The band of the Si-N stretch of NH2 bonded to Hf and Si (4 modes per cell) at the reacting site after the step N-HfCl3* + NH3 → N-HfCl2(NH2)* + HCl (earlier: HfCl4 binds at N-H and loses Cl as HCl) on β-Si₃N₄(0001) functionalized with NH₂ at 6.0/nm² and NH at 6.0/nm² (cell area 1.5 nm²) was studied in r2SCAN+rVV10 (remark: such values missed their lab check in r2SCAN+rVV10; the product may have lower forms; less sure, as it couples to atoms that were held), where its harmonic vibrational frequency of the band's lowest mode equals 764 cm⁻¹, its max. harmonic freq. in the band equals 842 cm⁻¹, its harmonic wavenumber for polarization perpendicular to the surface equals 829 cm⁻¹ and its harmonic IR band position for light polarized parallel to the surface equals 796 cm⁻¹.

Within r2SCAN+rVV10, the band of the Si-O stretch of OH bonded to Si (mixed with the bend of OH bonded to Si; motion of the slab's own bonds; the lower in wavenumber of 2 such; 2 modes per cell) at the reacting site before the step O-SiMe3* + SiH(NMe2)3 → O-SiH(NMe2)2* + SiMe3(NMe2) (earlier: SiMe3(NMe2) binds at O-H and loses NMe2 as HNMe2) on hydroxylated α-cristobalite SiO₂(101) (single silanols, 4.9 OH/nm²) (cell area 1.6 nm²) (remark: such values missed their lab check in r2SCAN+rVV10) is found to have a harmonic vibrational frequency of the band's lowest mode of 892 cm⁻¹, a max. harmonic freq. in the band of 910 cm⁻¹, a harmonic wavenumber for polarization perpendicular to the surface of 907 cm⁻¹ and a harmonic IR band position for light polarized parallel to the surface of 897 cm⁻¹.

The band of the scissor of CH2 bonded to C and N (mixed with the antisymmetric deformation of CH3 bonded to C; 2 modes per cell) at the reacting site after the step N-H* + Hf(NEtMe)4 → N-Hf(NEtMe)3* + HNEtMe on Si(100)-(2×1):H,NH₂ (one of each per dimer, NH₂ at the same end of every dimer in a row) (cell area 1.2 nm²) was studied in r2SCAN+rVV10 (remark: the product may have lower forms), where its harmonic vibrational frequency of the band's lowest mode equals 1459 cm⁻¹ and its max. harmonic freq. in the band equals 1464 cm⁻¹.